Compound & Case & Functional & Result \\
\hline
transition state for gas-phase addition of H$_2$O to MoO$_2$Cl$_2$ to form MoO(OH)$_2$Cl$_2$ & singlet pathway & ωB97X-D3(BJ) & bond-breaking H···O distance 1.26 Å; MBO of the breaking H–O bond 0.39; distance between the Mo and O atoms of the bond being made 2.09 Å; BO_Mayer(Mo–O) of the forming bond 0.66; distance between the H and O atoms of the bond being made 1.18 Å; BO_Mayer(H–O) of the forming bond 0.51 \\
reactant complex of the gas-phase protolysis Ir(acac)(CO)2 + CH3OH → Ir(CH3O)(CO)2 + Hacac & singlet; Hacac: acetylacetone (enol), acac: acetylacetonate & ωB97X-D3(BJ) & r_H–O (bond formed during the reaction) 1.51 Å; H–O Mayer BO (bond made in the reaction) 0.23 \\